[r2SCANh] ZrAgNS [Pmn2₁, #31]: ΔH_f = -1.3 eV per atom
[r2SCAN] NiVSi [Pnma, #62], (112) facet: electron work function = 4.7 eV
[r2SCAN] W₃Al₂N₆ [Cm, #8]: modulus of elasticity in shear = 208 GPa, Young's modulus E = 508 GPa
[r2SCAN] BeCo₂Ti [R-3m, #166], (01-18) facet: E_surf = 2.5 J/m^2
[r2SCAN] Ru₂Sm₂Ce [C2/c, #15]: volume per atom = 23 Å^3/atom
[r2SCAN] titanium(IV) oxide [C2/c, #15], (111) facet: E_surf = 1.0 J/m^2; vs experimental value: TiO2 (rutile, P42/mnm): mean surface energy = 2.2 J/m² (calorimetry)
[r2SCAN] Mo₄KO₆ [P4/mbm, #127], no spin: theoretical bandgap = 0.0 eV
[r2SCAN] Al₄CaAs₄S [Amm2, #38]: theoretical bandgap = 2.0 eV